First-principles data

Mo3S2Se4 [P-3m1]
functional: rVV10
lowest optical phonon frequency at Γ (imaginary shown as negative): 18.71 cm^-1

Y2AgSn [Amm2]
functional: PBEsol
bulk modulus B: 70 GPa

TaNb3BC3 [Cm]
functional: r2SCAN
volumetric mass density: 9.538 g cm⁻³
average nearest-neighbor distance ⟨d_NN⟩: 2.078 angstrom
lattice parameter along the a axis: 6.336 angstrom
unit cell dimension b: 6.753 angstrom
unit-cell edge length c: 4.419 angstrom
β (conventional cell): 111.1 °

NbTi3CN3 [P3m1]
functional: r²SCAN+D3(BJ)-ATM
ΔE_f: -1.27 eV per atom

RbK2LaBr6 [R3], +0.5% biaxial strain in the (0001) plane
functional: N12-SX
calculated energy gap: 5.84 eV

WAg2Cu [I4/mmm], on the lattice of WRh2Cu
functional: HSE06
density of states N(E) averaged over approximately E_F ± 0.2 eV: 0.478 states/eV per atom
Fermi velocity averaged over the Fermi surface: 4.577 10⁵ m/s

Ag2HSeI [P21/m]
functional: PBEsol
atomic volume: 23.4 A^3/atom

CaPtSiGe2 [I4mm], under biaxial strain of +2.4% in the (110) plane, other dimensions fixed
functional: PBEsol
density of states N(E) averaged over approximately E_F ± 0.2 eV: 0.335 states/eV per atom
energy difference ΔE with respect to the unstrained lattice: 14.09 meV atom⁻¹
⟨σ_∥⟩ (tension positive): 4.737 GPa